| crystal | space group | theory | V_zz at the Cu nucleus [×10²¹ V/m²] | EFG asymmetry (Cu) | size of the Cu NMR quadrupolar coupling C_Q [MHz] | highest Cu NQR frequency [MHz] |
|---|---|---|---|---|---|---|
| YScCu2As4 | P4mm | r2SCAN | 1.08 | 0.51 | 5.72 | 2.98 |